adlayer of NiCp on Ni/Si-terminated NiSi(010) (axes b < a < c), supercell area of 1.16 nm² by r²SCAN+rVV10//rev-vdW-DF2 (remark: not checked against measurements; the surface itself rearranges) -> mean formation energy per adsorbate (3.5 per nm², against Ni(s), CH4(g) and H2(g)) 5.09 eV
gas-phase dissociation Hf(OMe)4(AsH3) → Hf(OMe)3(AsH3) + OCH3 by ωB97M-V//ωB97X-D3(BJ) (remark: not checked against measurements) -> bond dissociation energy at 0 K 5.08 eV
the reaction MoH2Cp2* → MoH2(cyclo[CCHCHCHCH])(Cp)* + H* on Mo/N-terminated β-Mo2N(001) by harmonic transition-state theory on optB88-vdW//rev-vdW-DF2 (remark: the same calculation in rev-vdW-DF2 missed its lab check on barriers; it probably has a faster way to split) -> log10 of the forward rate constant in s⁻¹ (200 °C) 8.0, log10 of the forward rate constant in s⁻¹ (300 °C) 8.8, log10 of the forward rate constant in s⁻¹ (400 °C) 9.3, log10 of the backward rate constant in s⁻¹ (300 °C, per site at unit coverages) 5.3, log10 of the reaction probability per collision from the gas (300 °C) 0.0
H interstitial in amorphous InGaZnO4 (cooling rate 270 K/ps), charge state q = +1, hydroxyl with r(O–Zn) = 2.05 Å, r(O–In) = 2.22, 2.25 Å and r(H···O) = 2.62 Å to the next O by r²SCAN (remark: a learned potential made the glass; this method's wavenumbers just missed their lab check) -> harmonic O-H stretch wavenumber 3751 cm-1, O-H bond length 0.966 Å, Bader charge of H 0.59 e
the gas-phase ligand exchange NbF5 + Zn(C2H5)2 → Nb(C2H5)F4 + Zn(C2H5)F by CCSD(T)//ωB97X-D3(BJ) (remark: not checked against measurements) -> reaction enthalpy at 298 K 35.0 kJ/mol
Ni3Si in Pm-3m, oxygen interstitial defect, H2O/H2 atmosphere at 1 bar per gas, in the absence of compound formation by r²SCAN+rVV10 on rescaled r²SCAN geometries (remark: not checked against measurements) -> log10 of the solubility in O atoms per host atom (100 °C) -46.2, log10 of the solubility in O atoms per host atom (400 °C) -26.6, log10 of the solubility in O atoms per host atom (800 °C) -17.3
HCl on β-Si3N4(0001) with 6.0 Cl and 6.0 NH per nm², 0.67 intact molecules per nm² by r²SCAN+rVV10 (remark: not checked against measurements) -> adsorption energy (negative if bound) -0.16 eV
monoclinic Ga2O3 (β phase, C2/m) with a substitutional Ge density of 6.3×10²⁰/cm³ (1.67% of the Ga lattice sites), charge-neutral periodic doping, site bonded to 4 oxygen atoms, cell fixed to the undoped r2SCAN lattice, dopant site symmetry m, no spin-orbit interaction by TASK on r²SCAN geometries (remark: not checked against measurements; another form is close in energy, and other methods may prefer it) -> Fermi level above the conduction band edge 0.764 eV
gaseous Zr(NH2)2(NMe2)2, name: diamidobis(dimethylamido)zirconium by PBE0-D3(BJ)//ωB97X-D3(BJ) (remark: not checked against measurements) -> vertical ionization energy 7.45 eV, adiabatic ionization energy 6.74 eV
W(110) (clean surface), C atom (bonded to H and 2 C, and to W of the surface; C-C 1.43 to 1.47 Å, C-surface W 2.20 Å; one of 3 alike) of intact adsorbed benzene, θ = 0.88 nm⁻² by PBEsol ΔSCF on r²SCAN+rVV10 geometries (remark: not checked against measurements) -> core-level C 1s binding-energy shift (relative to C bonded to H and 2 C in gaseous C6H6, after adding the adsorbate-free surface's work function) -1.52 eV
amorphous multicomponent oxide with In, Ga and Zn cations in a mole ratio of 3:1:2, Ga atom (bonded to 5 O at 1.86 to 2.06 Å), pristine, quenched model 3 by r²SCAN with semicore states (remark: such values missed their lab check; a learned potential made the glass) -> quadrupole coupling C_Q of ⁷¹Ga -18.9 MHz
a free-standing (001) film of 6 cation layers cut from polar orthorhombic (Pca21) Hf0.5Zr0.5O2, polar axis c, Hf and Zr in alternate planes, with 2 H2O taken up on each face per 26 Å² cell, faces named by its polarization as cut by PBEsol on r²SCAN+rVV10 geometries (remark: not checked against measurements; the film left that phase as it relaxed, and what it became depends on the search) -> excess energy per surface area (mean of both faces, relative to the crystal and free H2O at 0 K) -0.339 J/m², energy relative to the bulk monoclinic (P21/c) phase and free H2O at 0 K -37.4 meV per cation
Hf(NEtMe)4 adsorbed on hydroxylated hexagonal La2O3(0001), with 10.0 OH per nm², 0.83 intact molecules per nm² by rev-vdW-DF2//r²SCAN+rVV10 (remark: not checked against measurements; one of several forms of this termination; the surface is metastable, as it has a lower form; a bond of the surface opens) -> adsorption energy (negative if bound) -1.50 eV
thermal ALD of CoAl on Al/Co-terminated CoAl(110) from Co(iPr-amd)2, then Al(CH3)3, then H2, doses: 10 Pa for 2 s then 100 Pa for 10 s then 100 Pa for 10 s, with 5 s purges, iPr-amd: N,N'-diisopropylacetamidinate by a mean-field microkinetic model on RPBE//rev-vdW-DF2 (worse than guessing on published processes) (remark: this model missed its lab check; the precursor already loosens a ligand as it lands; the model has no sink for the precursor's carbon, so any that stays limits growth; the precursor may be bound too weakly, as this method favours another spin; no growth of CoAl, with solid C favoured; that may be false, as this functional puts deposition too far uphill; not yet steady) -> net Al growth per cycle (200 °C) 0.00 atoms/nm², net Co growth per cycle (200 °C) 0.00 atoms/nm²
cleavage of hydrogen from surface-bound CH2, with CH and H both staying adsorbed, on Al3Ta(110) terminated by aluminum by rev-vdW-DF2 -> C-H distance in the transition state (breaking bond) 1.81 Å, magnitude of the transition state's imaginary frequency (rigid slab) 768 cm-1, net Bader charge on the adsorbate in the transition state -2.09 e, zero-point correction to the forward barrier -0.16 eV
gaseous RuEt(CO), name: carbonyl(ethyl)ruthenium by ωB97M-V//ωB97X-D3(BJ) (remark: not checked against measurements; unsure, as CCSD(T) disagrees) -> vertical electron affinity 0.61 eV